First-principles data

With r2SCAN+rVV10, we obtain for C7H12O10PbS (P-1) an electron effective mass along [100] of 2.0 m_e and a me* at 13° from c of 5.5 m_e.
Calculations on PtRhV (Amm2) with r2SCAN yield a net spin moment of 0.00 μB/atom.
With r2SCAN, we obtain for CoNi2Ti (I4/mmm) an average partial charge on titanium by Bader partitioning of 1.41 e, an average partial charge on cobalt by Bader partitioning of -0.32 e and an average partial charge on nickel by Bader partitioning of -0.54 e.
With r2SCAN, we obtain for Ba3MoO6 (P21/c) a G of 30.5 GPa, an elastic modulus (E) of 83.2 GPa, a Poisson coefficient of 0.37, a density of 5.94 g/cc, a hydrostatic bulk modulus of 102 GPa and a universal anisotropy of 1.7.